Simulation summary

Compound; Space group; Case; Functional; Result
TiTaMo; I4mm; -; r2SCAN; magnetic moment 0.00 μB/atom
TlBiSe2; R-3m; -; r²SCAN+rVV10; ΔE for loss of solid elemental Se 0.91 eV per Se atom
La2AlTe; Cmcm; -; r²SCAN+rVV10; E_form -1.12 eV per atom
Sr2In7; P-3m1; -; r2SCAN; volume 28.4 Å3/atom
monoclinic InVO4; C2/m; -; r2SCAN; magnetic moment 0.00 μB/atom
Hf3Ni7; P-1; (10-1) facet, spin-unpolarized; r2SCAN; surface energy 2.40 J/m2
Fe8Co2Ga; C2/m; (601) facet; r2SCAN; surface energy 2.42 J/m2
CaNbF6; R-3m; -; r2SCAN; E_form -3.64 eV per atom
Ti4ZnN2; Cmcm; double counting: following, bands: r2scan, kelvin: 600; r²SCAN+DMFT at 600 K, paramagnetic; "PM-state E_gap (DMFT) 0.0 eV; m*/m_band (DMFT) 1.16; γ per formula unit (DMFT) 6.1 mJ/(mol K²); long-time local moment from DMFT 0.11 μB; DMFT instantaneous local magnetic moment 1.575 μB"
IrIn2; Fm-3m; (331) facet; r2SCAN; surface energy 1.08 J/m2
Heusler Pd2MnAl; -; -; r2SCAN; "crystallographic density Dx 8.41 g/cm3; decomposition energy ΔEd (compound minus competing phases) 17 meV/atom; cohesive energy 4.47 eV per atom; density of states at the Fermi energy 0.41 per eV per atom"
Mg3Al; Pm-3m; -; r2SCAN; E_form 0.01 eV per atom